Simulation summary

DFT (PBEsol) gives wolframite InTaO4 a static dielectric constant of 18.
DFT (PBEsol) gives Cs2AuAs (space group No. 63) (remark: doubtful) a static dielectric constant of 14.
DFT (PBEsol) predicts that Rb2Pt3S4 (space group No. 69) ((001) in-plane biaxial strain of -2%) has a static dielectric constant of 10.
DFT (PBEsol) gives ordered AlAs0.8Sb0.2 (space group No. 82) a static dielectric constant of 12.
DFT (PBEsol) gives CuGaBr4 (space group I-4) a static dielectric constant of 6.